Computed values

Within DFT-PBEsol, LaYAl2O6 (I-42m) (+1.6% uniaxial strain along [100]) is found to have a lattice constant c of 7.501 Å, a volumetric mass density of 5.966 g/cm^3, an avg. NN distance rNN of 1.992 Å, a shortest Y–X distance (X in the first shell) of 2.329 Å, a largest Y–ligand distance in the first coordination shell of 2.671 Å and an average lateral strain of -0.341 %.